DFT results

With HSE06, we obtain for interstitial Si in 3C-SiC [F-43m] (3C polytype, charge +2, spin 1, about C3v symmetry, nucleus: C with 4 Si at 1.87 to 1.91 Å, 4.73 Å from the atom with the most spin, mean of 3 alike) (remark: the ground state is unsure; the cell is far too small for this state) a principal ¹³C hyperfine coupling constant of smallest magnitude of 10.1 MHz, a middle principal component of the carbon-13 HFC tensor (ordered by magnitude) of 10.2 MHz, a largest-magnitude principal value of the ¹³C hyperfine tensor of 10.3 MHz and a core polarisation term of the ¹³C isotropic HFCC of 0.49 MHz.
With HSE06, we obtain for a substitutional S dopant adjacent to the H interstitial (S_C–H_i) in cubic C [#227] (charge 0, spin 1/2, about Cs symmetry, nucleus: C with 3 C at 1.47 to 1.55 Å and 1 S at 1.71 Å, 1.71 Å from the atom with the most spin, mean of 2 alike) a principal ¹³C hyperfine coupling constant of smallest magnitude of 56.6 MHz, a middle principal component of the carbon-13 HFC tensor (ordered by magnitude) of 58.8 MHz, a largest-magnitude principal value of the ¹³C hyperfine tensor of 80.1 MHz and a core polarisation term of the ¹³C isotropic HFCC of -6.12 MHz.